According to PBEsol, γ-silver sulfide iodide has a mean electron effective mass of 0.18 electron masses.